crystal; system; method; remark; transition-state energy referenced to the reactants at infinite separation [eV]; surface reaction barrier starting from the adsorbed state [eV]
amorphous HfO₂ with 6.7 × 10¹⁴ F atoms/cm²; "reaction [C4H9S]* + Ru(tmm)(CO)3 → [C4H9S]Ru(tmm)(CO)2* + CO (Ru(tmm)(CO)3 = tricarbonyl(trimethylenemethane)ruthenium) at a full inhibitor layer of butanethiol (bound by BuSH + F* → C4H9S* + HF; 4.2 per nm²), supercell area of 1.19 nm²"; rev-vdW-DF2//r2SCAN+rVV10; "not checked against measurements; an unconfirmed saddle; one patch of a glass that a learned potential made; the slab has a lower form"; 1.76; 2.36